Calculated properties

Calculations on Sn5Si7 [P3m1] (on the lattice of Ge5Si7) with PW91 yield a theoretical band gap of 0.0 eV.

Calculations on Sb4S3Te3 [C2/m] (+2.4% uniaxial strain along [001], other dimensions held) with LDA yield a theoretical band gap of 0.0 eV.